First-principles data

[DFT (r2SCAN)] YGeTe3 [P21/m]: volume = 33.2 Å³/atom
[r2SCAN+rVV10] Y3InTe2 [Immm]: volume = 29.3 Å³/atom
[hybrid DFT (HSE06)] Li3SnB5O10 [P-1]: calculated band gap = 4.90 eV
[DFT (r2SCAN)] Y3In5O12 [Ia-3d]: bulk modulus = 141 GPa
[DFT (r2SCAN)] LaRu3B2 [P6/mmm], (21-31)-oriented surface: work function = 3.46 eV
[hybrid DFT (HSE06)] hedenbergite (CaFeSi2O6): calculated least direct gap = 3.63 eV, density = 3.62 g/cm³, energy above competing phases = 7 meV/atom [observed: density 3.55 g/cm³ (hedenbergite (monoclinic pyroxene))]
[DFT (r2SCAN)] Rh3BiH [Pm-3m], (221) surface: surface energy = 1.33 J/m2
[G0W0@r2SCAN (with r2SCAN's spin-orbit coupling added)] Bi6TeO12 [R-3]: calculated least direct gap by G0W0 with spin-orbit coupling = 3.89 eV, calculated excess of the least direct gap over the band gap by G0W0 with spin-orbit coupling = 0.21 eV
[r2SCAN+U] CrVMoO7 [P-1]: calculated least direct gap = 2.53 eV, calculated band gap with spin-orbit coupling = 2.49 eV
[r2SCAN+rVV10] Sc5CN4 [I4/m]: shear modulus = 141 GPa, Young's modulus = 345 GPa
[DFT (PBEsol)] Ba2Ca2Al15 [R-3m]: magnetic moment = 0.00 μB/atom
[DFT (r2SCAN)] LaFe3Al2 [Cmmm], (1 1 0)-oriented surface: surface energy = 1.39 J/m2
[hybrid DFT (HSE06)] SrTiN2 [P4/nmm]: formation energy = -1.46 eV/atom
[DFT (r2SCAN)] Pt5PbSi [P4/mmm], (0 0 1)-oriented surface: work function = 4.19 eV
[r2SCAN+U+rVV10] antipovite (Cu5O2(PO4)2): bulk modulus = 96 GPa
[r2SCAN+rVV10] CsPr(CO3)2 [P-1]: bulk modulus = 51 GPa
[hybrid DFT (HSE06)] MgAl2SiN4 [Pmn2_1]: calculated band gap = 5.66 eV
[DFT (r2SCAN)] La2IrO6 [P2_1/c], (1 0 -2)-oriented surface: surface energy = 0.65 J/m2
[hybrid DFT (HSE06)] Ca2AgTaO6 [P2_1/m]: calculated band gap = 1.67 eV
[DFT (r2SCAN)] CsCl-type ScCu: mean energy of a set of vacancies = 1.55 eV
[DFT (r2SCAN)] Ta5Ga3 [I4/mcm], (110) surface, slab: large: adsorption energy of H by r2SCAN = -1.141 eV
[a hydrogen-like model (on r2SCAN+rVV10's band mass)] MgHg2S3 [Imm2], Cl(S) defect (remark: a hydrogen-like estimate): defect's donor level, below the conduction-band bottom = 0.01 eV, defect's deepest level, from the nearer band edge = 0.01 eV
[r2SCAN+rVV10] ordered HgTe0.8S0.2 [Imm2]: formation energy = -0.16 eV/atom
[DFT (r2SCAN)] CrPt2 [I4/mmm], (0 0 1)-oriented surface (remark: on (001), with the saddle 0.27 eV below the gas): barrier to splitting gaseous H2S in r2SCAN = 0.00 eV